First-principles data

compound  symmetry  case  method  remark  result  experiment
orthorhombic Mg₂CdZnSe₄  No. 25  -  r2SCAN  -  average high-frequency dielectric constant 5.218; direction-averaged n(0) 2.284  -
rhombohedral Cd₅S₂Se₂Te  No. 160  -  HISS  -  D(E) averaged from about 0.2 eV below to about 0.2 eV above E_F 0.071 states/eV per atom  -
tetragonal CaHfPt₂Sn  No. 119  -  HISS  -  D(E) averaged from about 0.2 eV below to about 0.2 eV above E_F 0.495 states/eV per atom  -
CaNiSn  P4/nmm  -  SevenNet-l3i5 (machine-learned potential)  -  cell volume per atom 23 Å³/atom  -
CdHg3S3Te  Pmn21  -  PET-OMat-S+D3(BJ) (machine-learned potential)  -  softest optical mode frequency at q = 0 (negative if unstable) 10.93 cm⁻¹  -
wurtzite AlP  -  under biaxial strain of +2% in the (0001) plane, other dimensions fixed  HSE06  -  calculated band gap E_g 2.7 eV  unstrained AlP (F-43m): band gap 2.45 eV (300 K)
tetragonal CaAl₂Se₄  No. 97  -  r2SCAN+D3(BJ)-ATM  -  cell volume per atom 25 Å³/atom  -
Ta4Mo5  P-3m1  -  HSE06  doubtful: it includes the strain energy of another functional's geometry  ΔE_f -0.2 eV per atom  -